InB$_3$As$_2$SbP (space group Pm) / r²SCAN / ⟨d⟩ from the B site to its 4 NNs: 2.198 angstrom